Calculated properties

Q: What does LAK on r2SCAN geometries give for a Zn atom (bonded to 5 O; 3.86 Å from the defect) at interstitial H (charge -1; as a hydroxyl; nearest metals Zn at 2.4 Å, Zn at 2.5 Å, Zn at 2.5 Å, Zn at 2.8 Å and Zn at 3.1 Å) in Ga-Zn-O in the amorphous phase (Ga:Zn at. ratio 1:5) (remark: such values missed their lab check; a learned potential made the glass; it may ionize in a larger cell; metals trap two of the electrons, and in HSE06 such forms are almost never as stable as charge +1)?
A: The ⁶⁷Zn C_Q is -25.4 MHz.

Q: What does r²SCAN give for a Zn atom (neighbours O at 1.91, 1.93 and 2.02 Å; H at 1.71 Å; nearest metal Zn at 2.72 Å; 1.71 Å from the defect) at interstitial H (charge -1; as H on metal; nearest metals Zn at 1.7 Å, In at 1.9 Å, Zn at 2.7 Å, Zn at 2.8 Å and Zn at 3.0 Å) in In-Zn-O in the amorphous phase (In:Zn at. ratio 1:5) (remark: such values missed their lab check; a learned potential made the glass; usually not the lowest form at this charge; includes a lasting rearrangement of the glass)?
A: The ⁶⁷Zn C_Q is -22.5 MHz and the EFG tensor asymmetry is 0.65.

Task: estimate the LAK on r2SCAN geometries result for a Zn atom (bonded to 4 O; 3.72 Å from the defect) at interstitial H (charge -1; as H on metal; nearest metals In at 1.9 Å, In at 1.9 Å, In at 3.2 Å, In at 3.2 Å and In at 3.5 Å) in In-Zn-O in the amorphous phase (In:Zn at. ratio 5:1) (remark: such values missed their lab check; a learned potential made the glass; usually not the lowest form at this charge; includes a lasting rearrangement of the glass; the sign means little, as η is near 1).
Answer: ⁶⁷Zn C_Q 21.6 MHz

Q: What does LAK on r2SCAN geometries give for a Zn atom (bonded to 5 O; 2.96 Å from the defect) at an O vacancy holding one H (charge -1; as H on metal; the missing O was bonded to 1 Ga and 2 Zn; nearest metals Zn at 1.5 Å, Ga at 1.6 Å, Zn at 1.9 Å, Ga at 3.2 Å and Zn at 3.2 Å) in Ga-Zn-O in the amorphous phase (Ga:Zn at. ratio 1:2) (remark: such values missed their lab check; a learned potential made the glass; metals trap two of the electrons, and in HSE06 such forms are almost never as stable as charge +1)?
A: The ⁶⁷Zn C_Q is -16.7 MHz.

Task: estimate the r²SCAN result for a Zn atom (bonded to 4 O; 3.60 Å from the defect) at interstitial H (charge -1; as H on metal; nearest metals Zn at 1.6 Å, Zn at 1.7 Å, Zn at 2.7 Å, In at 2.9 Å and Zn at 3.2 Å) in In-Zn-O in the amorphous phase (In:Zn at. ratio 1:3) (remark: such values missed their lab check; a learned potential made the glass; usually not the lowest form at this charge; includes a lasting rearrangement of the glass).
Answer: ⁶⁷Zn C_Q -21.8 MHz and EFG tensor asymmetry 0.43

Task: estimate the LAK on r2SCAN geometries result for a Zn atom (bonded to 4 O at 1.98 to 2.02 Å) in In-Zn-O in the amorphous phase (In:Zn at. ratio 2:1) (pristine structure from quench run 6) (remark: such values missed their lab check; a learned potential made the glass).
Answer: ⁶⁷Zn C_Q 21.4 MHz

Q: What does r²SCAN give for a Zn atom (bonded to 4 O and 1 H; to 4 O without the defect; 1.87 Å from the defect) at an O vacancy holding one H (charge +1; as H on metal; the missing O was bonded to 2 Ga and 1 Zn; nearest metals Ga at 1.8 Å, Zn at 1.9 Å, Ga at 2.8 Å, Ga at 3.2 Å and In at 3.5 Å) in amorphous multicomponent oxide with In, Ga and Zn cations in a mole ratio of 10:1:1 (remark: such values missed their lab check; a learned potential made the glass)?
A: The ⁶⁷Zn C_Q is -15.6 MHz and the EFG tensor asymmetry is 0.68.

Task: estimate the HSE06 on r2SCAN geometries result for a Zn atom (neighbours O at 1.93, 1.97 and 2.01 Å; H at 1.65 Å; nearest metal Zn at 2.77 Å; 1.65 Å from the defect) at interstitial H (charge -1; as H on metal; nearest metals Zn at 1.6 Å, Ga at 1.7 Å, Ga at 3.5 Å, In at 3.5 Å and In at 3.6 Å) in amorphous multicomponent oxide with In, Ga and Zn cations in a mole ratio of 1:1:2 (remark: such values missed their lab check; a learned potential made the glass; usually not the lowest form at this charge).
Answer: ⁶⁷Zn C_Q 9.6 MHz and EFG tensor asymmetry 0.47

Task: estimate the HSE06 on r2SCAN geometries result for a Zn atom (bonded to 4 O; 2.67 Å from the defect) at an O vacancy with one H 2.1 Å away (charge -1; as H on metal; the missing O was bonded to 1 In, 1 Ga and 1 Zn; the metals nearest to the vacant site are Zn at 1.5 Å, Ga at 1.6 Å, In at 2.4 Å, Ga at 3.1 Å and Zn at 3.3 Å) in amorphous multicomponent oxide with In, Ga and Zn cations in a mole ratio of 1:3:2 (remark: such values missed their lab check; a learned potential made the glass; the structure isn't a minimum in HSE06; metals trap two of the electrons, and in HSE06 such forms are almost never as stable as charge +1).
Answer: ⁶⁷Zn C_Q -12.4 MHz

Q: What does r²SCAN give for a Zn atom (bonded to 4 O; 2.39 Å from the defect) at an O vacancy holding one H (charge +1; as H on metal; the missing O was bonded to 2 Ga and 2 Zn; nearest metals Zn at 1.9 Å, Ga at 1.9 Å, Zn at 2.4 Å, Ga at 2.4 Å and Zn at 3.4 Å) in Ga-Zn-O in the amorphous phase (Ga:Zn at. ratio 2:1) (remark: such values missed their lab check; a learned potential made the glass)?
A: The ⁶⁷Zn C_Q is -23.0 MHz and the EFG tensor asymmetry is 0.80.

Task: estimate the LAK on r2SCAN geometries result for a Zn atom (bonded to 4 O at 1.91 to 2.11 Å) (the lower in coupling of 2 such) in Ga-Zn-O in the amorphous phase (Ga:Zn at. ratio 1:1) (pristine structure from quench run 7) (remark: such values missed their lab check; a learned potential made the glass).
Answer: ⁶⁷Zn C_Q 21.6 MHz

Task: estimate the HSE06 on r2SCAN geometries result for a Zn atom (bonded to 4 O; 3.18 Å from the defect) at an O vacancy (charge +2; the missing O was bonded to 1 In and 3 Zn; nearest metals Zn at 2.0 Å, Zn at 2.5 Å, In at 2.5 Å, Zn at 2.9 Å and Zn at 3.2 Å) in InGaZnO4 (amorphous, low density, 4.75 g/cm³) (remark: such values missed their lab check; a learned potential made the glass).
Answer: ⁶⁷Zn C_Q 38.2 MHz

Q: What does LAK on r2SCAN geometries give for a Zn atom (bonded to 4 O at 1.92 to 2.24 Å) in Ga-Zn-O in the amorphous phase (Ga:Zn at. ratio 5:1) (pristine structure from quench run 4) (remark: such values missed their lab check; a learned potential made the glass; the sign means little, as η is near 1)?
A: The ⁶⁷Zn C_Q is -20.5 MHz.

Q: What does HSE06 on r2SCAN geometries give for a Zn atom (bonded to 4 O; 2.43 Å from the defect) at interstitial H (charge +1; as a hydroxyl; nearest metals Zn at 2.4 Å, Ga at 2.5 Å, In at 2.6 Å, In at 2.8 Å and In at 2.9 Å) in amorphous In-Ga-Zn oxide (In:Ga:Zn = 4:1:1) (remark: such values missed their lab check; a learned potential made the glass; the sign means little, as η is near 1)?
A: The ⁶⁷Zn C_Q is -21.5 MHz.

Q: What does r2SCAN with semicore states give for a Zn atom (bonded to 4 O at 1.93 to 2.06 Å) in amorphous multicomponent oxide with In, Ga and Zn cations in a mole ratio of 3:2:1 (pristine structure from quench run 8) (remark: such values missed their lab check; a learned potential made the glass)?
A: The ⁶⁷Zn C_Q is -20.7 MHz.

Task: estimate the r2SCAN with semicore states result for a Zn atom (bonded to 4 O at 1.94 to 2.05 Å) (the lower in coupling of 2 such) in amorphous multicomponent oxide with In, Ga and Zn cations in a mole ratio of 5:1:6 (pristine structure from quench run 6) (remark: such values missed their lab check; a learned potential made the glass).
Answer: ⁶⁷Zn C_Q 20.5 MHz

Task: estimate the HSE06 on r2SCAN geometries result for a Zn atom (bonded to 5 O; 3.90 Å from the defect) at an O vacancy holding two H (charge 0; as two H on metals; the missing O was bonded to 3 In and 1 Zn; nearest metals In at 2.0 Å, Zn at 2.3 Å, In at 2.5 Å, In at 2.5 Å and Zn at 2.6 Å) in amorphous multicomponent oxide with In, Ga and Zn cations in a mole ratio of 2:1:3 (remark: such values missed their lab check; a learned potential made the glass).
Answer: ⁶⁷Zn C_Q -7.0 MHz

Task: estimate the LAK on r2SCAN geometries result for a Zn atom (bonded to 4 O; 2.51 Å from the defect) at an O vacancy holding one H (charge -1; as H on metal; the missing O was bonded to 1 In and 2 Zn; nearest metals Zn at 1.6 Å, Zn at 1.8 Å, In at 1.8 Å, In at 2.8 Å and Zn at 2.8 Å) in amorphous multicomponent oxide with In, Ga and Zn cations in a mole ratio of 1:1:4 (remark: such values missed their lab check; a learned potential made the glass; metals trap two of the electrons, and in HSE06 such forms are almost never as stable as charge +1).
Answer: ⁶⁷Zn C_Q -18.8 MHz

Task: estimate the LAK on r2SCAN geometries result for a Zn atom (bonded to 4 O at 1.93 to 2.05 Å) in In-Zn-O in the amorphous phase (In:Zn at. ratio 1:1) (pristine structure from quench run 5) (remark: such values missed their lab check; a learned potential made the glass).
Answer: ⁶⁷Zn C_Q 17.1 MHz

Task: estimate the HSE06 on r2SCAN geometries result for a Zn atom (bonded to 4 O; 3.32 Å from the defect) at an O vacancy (charge +2; the missing O was bonded to 1 In and 3 Zn; nearest metals Zn at 1.8 Å, In at 2.5 Å, Zn at 2.5 Å, Zn at 2.6 Å and In at 3.3 Å) in In-Zn-O in the amorphous phase (In:Zn at. ratio 1:2) (remark: such values missed their lab check; a learned potential made the glass; includes a lasting rearrangement of the glass).
Answer: ⁶⁷Zn C_Q -13.8 MHz

Q: What does LAK on r2SCAN geometries give for a Zn atom (bonded to 4 O; to 5 O without the defect; 3.62 Å from the defect) at an O vacancy (charge +2; the missing O was bonded to 2 In and 1 Zn; nearest metals In at 1.7 Å, In at 2.4 Å, Zn at 2.8 Å, Ga at 3.1 Å and Zn at 3.5 Å) in amorphous In-Ga-Zn oxide (In:Ga:Zn = 2:1:2) (remark: such values missed their lab check; a learned potential made the glass)?
A: The ⁶⁷Zn C_Q is -21.7 MHz.

Q: What does HSE06 on r2SCAN geometries give for a Zn atom (bonded to 5 O; 3.33 Å from the defect) at an O vacancy holding one H (charge -1; as H on metal; the missing O was bonded to 1 In, 2 Ga and 1 Zn; nearest metals In at 1.6 Å, Ga at 2.0 Å, Ga at 2.1 Å, Zn at 2.7 Å and Ga at 3.5 Å) in amorphous multicomponent oxide with In, Ga and Zn cations in a mole ratio of 2:3:1 (remark: such values missed their lab check; a learned potential made the glass; it may ionize in a larger cell; metals trap two of the electrons, and in HSE06 such forms are almost never as stable as charge +1)?
A: The ⁶⁷Zn C_Q is 17.3 MHz.